Computed values

hydroxylated α-cristobalite SiO₂(101) (single silanols, 4.9 OH/nm²), reaction O-SiMe(OMe)2* + H2O → O-SiMe(OH)(OMe)* + MeOH (co-reactant's ligand exchange; following O-H* + SiMe(OMe)3 → O-SiMe(OMe)2* + MeOH; the grafted Si is bonded to one O of the surface), slab area 1.63 nm² per cell by transition-state theory on rev-vdW-DF2//r²SCAN+rVV10 (remark: r2SCAN+rVV10 missed its lab check on barriers; a higher saddle may lie on the way) -> log10 of the rate of crossing the barrier in s⁻¹ (from the gas at 1 Torr, per free site, 100 °C) -5.5, log10 of the rate of crossing the barrier in s⁻¹ (from the gas at 1 Torr, per free site, 200 °C) -4.3, log10 of the rate of crossing the barrier in s⁻¹ (from the gas at 1 Torr, per free site, 300 °C) -3.5, log10 of the rate of crossing the barrier in s⁻¹ (from the gas at 1 Torr, per free site, 400 °C) -2.9, log10 of the rate constant of crossing the barrier in s⁻¹ (from the adsorbed state, 100 °C) -3.0, log10 of the rate constant of crossing the barrier in s⁻¹ (from the adsorbed state, 200 °C) -0.1
bare Ge(111), with adatoms and rest atoms (2×2), etch step CH3Cl(g) → CH3 (on 1 Ge) + Cl (on 1 Ge) (CH3Cl breaking its C-Cl bond), supercell cross-section 1.66 nm² by transition-state theory on HSE06-D3(BJ)//r²SCAN+rVV10 (remark: not checked against measurements) -> log10 of the rate of crossing the barrier in s⁻¹ (from the gas at 1 Torr, per free site, 25 °C) -5.3, log10 of the rate of crossing the barrier in s⁻¹ (from the gas at 1 Torr, per free site, 250 °C) -2.1, log10 of the rate of crossing the barrier in s⁻¹ (from the gas at 1 Torr, per free site, 600 °C) -0.1, log10 of the rate constant of crossing the barrier in s⁻¹ (from the adsorbed state, 25 °C) -2.2, log10 of the rate constant of crossing the barrier in s⁻¹ (from the adsorbed state, 250 °C) 3.7, log10 of the rate constant of crossing the barrier in s⁻¹ (from the adsorbed state, 600 °C) 6.8